First-principles data

- MgZnO2 (magnesium zinc oxide) (space group C2/m), -1.5% biaxial strain in the (001) plane: rigid-ion Morse (force field) volume 9.1 Å^3/atom
- GePbCSn (space group P-4m2), -2.4% biaxial strain in the (001) plane, other dimensions held: DFT (LDA) theoretical bandgap energy 0.00 eV
- W2S3Se (space group Cm), -2% biaxial strain in the (100) plane: DFT-r2SCAN theoretical minimum direct band gap 1.521 eV
- SnSiGeO6 (space group P1), -4.5% biaxial strain in the (001) plane: PET-OMat-S (machine-learned potential) strain energy 11.36 meV per atom, ⟨σ∥⟩ (tension positive) -2.825 GPa
- HfZrN2F2 (space group P-4m2), +1% uniaxial strain along [110]: DFT-PBEsol strain energy 1.308 meV per atom, axial stress under uniaxial loading (tensile positive) 4.150 GPa
- Ti2SiGe (space group C2/m): LAK formation energy from the elements -0.40 eV/atom
- GeSiC2 (space group P-6m2), at 4 GPa: PBE+D2 theoretical minimum direct band gap 1.414 eV
- Fe-Co-Pd-Ni compound FeCoPdNi (space group Pmmm), +3% uniaxial strain along [010]: DFT-PBEsol length of lattice vector a 3.508 Å, b-axis lattice constant 3.694 Å, c 3.672 Å, volumetric mass density 9.764 g cm⁻³, mean nearest-neighbor separation 2.539 Å, minimum first-shell distance around Pd 2.539 Å
- hexagonal lutetium oxide, +1.5% biaxial strain in the (0001) plane: DFT-PBEsol lattice strain perpendicular to the (0001) planes -1.672 %
- Sc2H3P3O9 (space group P6_3/m): DFT (LDA) theoretical minimum direct band gap 4.500 eV
- Mn-Fe-Co-Ni compound MnFe4Co2Ni3 (space group P4mm): DFT-r2SCAN DOS near EF (about ±0.2 eV) 0.683 states/eV per atom, spin polarisation near the Fermi level -55.15 %, largest on-site spin moment 3.326 Bohr magnetons
- w-BN (space group P63mc), +1.5% biaxial strain in the (10-10) plane: WC theoretical bandgap energy 4.97 eV; vs experiment: unstrained BN (phase not stated): band gap = 6.0 eV (indirect)
- Mn7CuPt2O12 (space group C2): PBE+U total magnetic moment per atom 0.27 μB/atom
- WMoN2 (tungsten molybdenum nitride) (space group Pmma): PET-OMat-S (machine-learned potential) volume 10.1 Å^3/atom
- AlBNP (space group P-6m2): r2SCAN0 (remark: doubtful: the k-mesh, or the interpolation on it, may be too coarse) theoretical minimum direct band gap 2.058 eV
- GeSi8C3 (space group Cm): AM05 (remark: doubtful: it includes the strain energy of another functional's geometry) formation energy from the elements 0.34 eV/atom
- HgZnTe2 (mercury zinc telluride) (space group P-4m2): DFT-PBEsol volume 31.0 Å^3/atom
- In3V3N8 (indium vanadium nitride) (space group P-6): DFT (LDA) (remark: doubtful: the gap is so narrow that the bands may be crossed or inverted) theoretical minimum direct band gap 0.822 eV
- Cd3Hg3S5Te (space group P3m1): PET-OMat-S (machine-learned potential) elastic stiffness c44 13.75 GPa, polycrystalline Poisson's ratio ν (Hill average) 0.352, polycrystalline P-wave velocity 3.335 km/s, polycrystalline shear wave velocity 1.594 km/s, Debye temperature from elastic constants 175.6 K
- Li-Au-Ga-Pb compound Li4Au2GaPb (space group R3m), -1% biaxial strain in the (10-10) plane: MACE-MPA-0 (machine-learned potential) strain energy 0.771 meV per atom, ⟨σ∥⟩ (tension positive) -0.739 GPa
- NbTa3Si4 (space group Pmmm), at 10 GPa: DFT-PBEsol volume 14.7 Å^3/atom
- 10H-zinc sulfide, -2% uniaxial strain along [1-100]: DFT-PBEsol CBM effective mass 0.17 m_0; vs experiment: unstrained ZnS (phase not stated): electron mass = 0.27 m_e (300 K, zincblende and wurtzite not distinguished)
- LaSb2FeO6 (space group R3): revPBE theoretical bandgap energy 1.14 eV
- TiMoN2 (titanium molybdenum nitride) (space group P-6): DFT-r2SCAN DOS near EF (about ±0.4 eV) 0.282 states/eV per atom